Calculated properties

When heavily doped Ge (Fd-3m) with Zn substituting for 0.781% of the host atoms (3.4×10²⁰ cm⁻³) (periodic array of neutral dopants, at the undoped r2SCAN lattice, no spin-orbit coupling, conduction band edge taken at L) is calculated with TASK on r²SCAN geometries (remark: not checked against measurements), the spectral weight kept by the unfolded band (at the Fermi surface) is 66 %, the share of the band on Zn (at the Fermi surface) is 5.0 % and the share of the band on the replaced atom before doping (at the Fermi surface) is 0.8 %.